bare W(110), surface W atom (bonded to 10 W, and to Al of the adsorbate; level with the adsorbate-free surface's top heavy atom; W-W 2.65 to 3.27 Å, W-adsorbate Al 2.66 Å; one of 2 alike) beside the adsorbed product of the step AlCl3 → AlCl2* + Cl*, coverage 0.88 per nm² by RPBE ΔSCF on r2SCAN+rVV10 geometries (remark: its lab check passed, but had no case like this; the product may have lower forms) → W 4f7/2 binding energy (referenced to the Fermi level, calibrated to one measured line) 30.91 eV, tungsten 4f7/2 core-electron binding energy shift (ΔCEBE) from the same level in the substrate -0.48 eV
metal-insulator-metal stack (amorphous SiO₂, W(110) electrodes, O excess of 1.8 atoms/nm²), W atom (bonded to 1 O at 2.05 Å and 10 W at 2.70 to 3.21 Å; bonded to the added O; 4.4 Å into the electrode from the electrode's other outer plane) at interstitial O (3.6 Å into the electrode from the electrode's outer plane) in a stack by PBEsol ΔSCF on r2SCAN geometries (remark: atoms' shifts narrowly missed their lab check; one small model of the interface; the stack has a lower, rebuilt form) → W 4f7/2 BE (vs. E_F, calibrated to one measured line) 31.36 eV, shift in the tungsten 4f binding energy from its average in the interior of the electrode in the structure without the defect 0.21 eV, initial-state (IS) core-level shift ΔE_IS of W 4f, with the mean binding energy inside the electrode of the defect-free system taken as zero 0.30 eV, final-state shift ΔE_final(W 4f) from the defect-free electrode-interior average -0.09 eV
adsorbate-free Ta (110) facet, W atom (in Cl4W; bonded to 4 Cl, and to 4 Ta of the surface) of the adsorbed product of the step WCl5 → WCl4* + Cl*, adsorbate coverage of 0.81 per nm² by PBEsol ΔSCF on r2SCAN+rVV10 geometries (remark: its lab check passed, but had no case like this; its calibration, in a metal, may not carry over; the product may have lower forms; less sure for a transition metal in a compound) → W 4f7/2 binding energy (referenced to the Fermi level, calibrated to one measured line) 31.14 eV
hydroxylated m-HfO₂(-111) slab with 2.3 singly coordinated and 2.3 bridge-bonded OH groups per nm² of surface, W atom (in C5O5W; bonded to 5 C, and to O of the surface) of the adsorbed product of the step W(CO)6 → W(CO)5* + CO, adsorbate coverage of 0.76 per nm² by HSE06 ΔSCF on r2SCAN+rVV10 geometries (remark: its lab check passed, but had no case like this; its calibration, in a metal, may not carry over; the product may have lower forms; less sure for a transition metal in a compound) → W 4f7/2 core ionization energy (relative to the vacuum level of the surface with no adsorbate, calibrated using one experimental peak) 36.56 eV
amorphous Al2O3 with 7.2 OH per nm², W atom (bonded to 4 N, and to O of the surface) of intact adsorbed W(NtBu)2(NMe2)2, coverage 0.45 per nm² by r2SCAN ΔSCF on r2SCAN+rVV10 geometries (remark: its lab check passed, but had no case like this; one small patch, and a learned potential made the glass; the surface is metastable, as it has a lower form; its calibration, in a metal, may not carry over; at best metastable, as a reacted form is lower; less sure for a transition metal in a compound) → W 4f7/2 core ionization energy (relative to the vacuum level of the surface with no adsorbate, calibrated using one experimental peak) 38.63 eV